DFT results

DFT-PBEsol run on MnRhPtAl (space group F-43m, no. 216), (1 1 0) facet, film thickness 8.6 Å finished: calculated energy gap = 0.00 eV
DFT (r2SCAN) run on SrAgO2 (space group C2/m, no. 12) finished: calculated energy gap = 0.80 eV
hybrid DFT (HSE06) run on Ti2Mo2N3 (space group I4/mmm, no. 139), (1 0 0) facet, film thickness 10.5 Å finished: calculated energy gap = 0.00 eV
hybrid DFT (HSE06) run on Cs2CuAuBr6 (space group I4/mmm, no. 139), (1 0 0) facet, film thickness 7.5 Å finished: calculated energy gap = 1.94 eV